Simulation summary

HSE06 hybrid DFT predicts that BaHf15O31 (P1) has a theoretical band-gap energy of 4.9 eV.
HSE06 hybrid DFT predicts that Rb2MgSe2 (Ibam) has a theoretical band-gap energy of 3.2 eV.